Simulation summary

We ran DFT-PBEsol on the band of the bend of OH bonded to Si (mixed with the Si-O stretch of OH bonded to Si; motion of the slab's own bonds; one mode per cell) at the reacting site after the step O-Hf(C5H5)(NMe2)2* → O-HfH(C5H5)(NMe2)* + MeN=CH2 (earlier: HfCp(NMe2)3 binds at O-H and loses NMe2 as HNMe2) on (101) surface of α-cristobalite SiO2 with 4.9 Q³ silanols/nm² (1.6 nm² cell) (remark: such values missed their lab check in r2SCAN+rVV10; the product may have lower forms) and found that its harmonic frequency is 992 cm-1.
When the band of the scissor of NH2 bonded to Hf and Si (one mode per cell) at the reacting site before the step N-Hf(NH2)(NEtMe)2* + NH3 → N-Hf(NH2)2(NEtMe)* + HNEtMe (earlier: Hf(NEtMe)4 binds at N-H and loses NEtMe as HNEtMe, then NH3 replaces the grafted group's NEtMe with NH2, releasing HNEtMe) on β-Si3N4(0001) functionalized with NH2 at 6.0/nm² and NH at 6.0/nm² (1.5 nm² cell) is calculated with r2SCAN+rVV10 (remark: such values missed their lab check in r2SCAN+rVV10), the harmonic frequency is 1577 cm-1 and the harmonic frequency ω of the deuterated analog (D for H) is 1170 cm-1.
We ran r2SCAN+rVV10 on the band of the antisymmetric deformation of CH3 bonded to N (the lower in wavenumber of 2 such; 2 modes per cell) at the reacting site after the step SiMe3(NMe2) → SiMe3* + NMe2* on clean Rh(111) (1.0 nm² cell) (remark: such values missed their lab check in r2SCAN+rVV10; the product may have lower forms) and found that its intensity-weighted centroid of the harmonic frequencies is 1395 cm-1 and its harmonic frequency ω of the deuterated analog (D for H) is 1002 cm-1.
We ran HSE06 at r2SCAN's lattice on a Ti_Hf-H_i pair in ferroelectric orthorhombic hafnium oxide (charge +1, C1 symmetry, local vibrational mode: the highest of 3, mainly a stretch of O-H) (remark: rough, as the stretch pulls hard on its neighbours) and found that its harmonic vibrational frequency is 3558 cm-1.